{"compound": "CaHfCu₇Hg₃", "space_group": "Pm", "system": "Ag atom occupying a Cu lattice site (Ag_Cu) (site 1 of 7), with 7.14% silver", "method": "DFT-PBE", "mean density of states in a window of roughly ±0.4 eV centred on E_F [states/eV per atom]": 0.459}